Computed values

With r²SCAN+rVV10, we obtain for the reaction O-H* + SiH3(NiPr2) → O-SiH2(NiPr2)* + H2 (first ligand exchange) on OH-terminated α-cristobalite SiO2(101) with 4.9 OH nm⁻² as single silanols (1.63 nm² cell) a position of the slab's highest filled level on the vacuum scale following the reaction and release of any volatile product of -5.98 eV, a lowest unoccupied orbital energy of the slab on the vacuum scale after the step, once any gaseous product has left of -1.03 eV and a μ_after − μ_before for the surface in this step (per cell, outward component, without any gaseous product) of 0.51 e Å.
With r²SCAN+rVV10, we obtain for a full inhibitor layer of butanal (bound by butanal → C4H8O*, opening a bond of the surface) on amorphous Si3N4 surface with 4.3 NH2 nm⁻² and 4.3 NH nm⁻² (1.16 nm² cell, 0.9 molecules per nm²) (remark: one more molecule would fit; one patch of a glass that a learned potential made; the slab has a lower form; this layer may not form) an E_HOMO − E_vac of the slab of -4.72 eV and an energy of the slab's lowest empty electronic level with the vacuum level at zero of -0.81 eV.
With r²SCAN+rVV10, we obtain for the reaction SiH3Cl(g) → SiH2Cl* + H* (dissociative adsorption) at facing atoms of two dimer rows (bare Si and bare Si) on bare Si(001) slab with 2×1 surface periodicity (2.36 nm² cell) (remark: its k-points omit Γ, so the gap may be too wide) a slab HOMO energy vs. vacuum before reaction of -5.35 eV and an E_LUMO − E_vac of the slab before reaction of -4.77 eV.